* Sr3VN3 [Cmcm], neutral Sr vacancy (site 2 of 2), 28-atom cell: DFT-PBEsol net μ_spin per cell 2 μ_B, largest local spin magnetic moment μ_spin 0.332 μ_B
* Cd₂HgS₃ [Cm], substitutional Cu impurity at the Cd site (CuCd) (site 4 of 4), 1 of 12 replaced: Hartree-Fock (remark: doubtful) net μ_spin per cell 1 μ_B
* Y₆UO₁₂ [R-3], neutral Li interstitial (Liᵢ), periodic cell with 38 atoms: DFT-PBEsol net μ_spin per cell 1 μ_B, largest local spin magnetic moment μ_spin 0.422 μ_B
* CuSiO₃ (copper(II) metasilicate) [Pmma], substitutional Ti impurity at the Si site (TiSi), 25% Ti doping: rVV10 (remark: not the ground state) net μ_spin per cell 4 μ_B, largest local spin magnetic moment μ_spin 0.651 μ_B
* ZrS3 [P21/m], Mg substituting for Zr, 1 in 8: rVV10 net μ_spin per cell 2 μ_B, largest local spin magnetic moment μ_spin 0.257 μ_B
* VPt₂S₄Te₂ [P-1], neutral Te-on-vanadium antisite defect (Te_V), periodic cell with 36 atoms: HISS net μ_spin per cell 5.399 μ_B, largest local spin magnetic moment μ_spin 2.026 μ_B
* BeAg2GeSe4 [I-4], Bi substituting for Se, 1 in 16: DFT-r2SCAN net μ_spin per cell 1 μ_B, largest local spin magnetic moment μ_spin 0.209 μ_B
* Rb2Co2NiS4 [Fmmm], neutral Ni vacancy, 36-atom cell: DFT-PBEsol net μ_spin per cell 10 μ_B, largest local spin magnetic moment μ_spin 1.063 μ_B
* Ca₂SnO₄ (dicalcium stannate) [Pbam], substitutional P impurity at the O site (PO) (4-fold site), 1 of 16 replaced: r2SCAN+rVV10 net μ_spin per cell 1 μ_B, largest local spin magnetic moment μ_spin 0.520 μ_B
* Ti₃GeO₈ [P-4m2], neutral Ge vacancy defect (VGe), periodic cell with 48 atoms: r2SCAN+D3(BJ) net μ_spin per cell 4 μ_B, largest local spin magnetic moment μ_spin 0.778 μ_B
* MgV₂ZrO₆ [R3], neutral O vacancy defect (Va_O) (site 2 of 2), periodic cell with 40 atoms: DFT-r2SCAN net μ_spin per cell 16 μ_B, largest local spin magnetic moment μ_spin 1.743 μ_B
* zinc-blende cadmium(II) sulfide [F-43m], substitutional Ti impurity at the Cd site (TiCd), 1 of 16 replaced: DFT-HSE06 (remark: doubtful) net μ_spin per cell 1.999 μ_B, largest local spin magnetic moment μ_spin 1.570 μ_B
* Sr₂CuO₂Cl [R-3m], neutral Cl vacancy defect (VCl), periodic cell with 24 atoms: TASK net μ_spin per cell 0.999 μ_B, largest local spin magnetic moment μ_spin 0.014 μ_B
* Sr₃MnN₃ [Cmcm], neutral Sr vacancy defect (VSr) (site 2 of 2), periodic cell with 28 atoms: DFT-PBEsol net μ_spin per cell 0.016 μ_B, largest local spin magnetic moment μ_spin 1.035 μ_B
* cubic zinc dioxide, substitutional Sc impurity at the Zn site (ScZn), 1 of 16 replaced: DFT-r2SCAN net μ_spin per cell 1 μ_B, largest local spin magnetic moment μ_spin 0.109 μ_B
* AgAl₃As₂Se₂ [P-4m2], substitutional Sn impurity at the As site (SnAs), 1 of 8 replaced: TASK (remark: doubtful) net μ_spin per cell 0.338 μ_B, largest local spin magnetic moment μ_spin 0.105 μ_B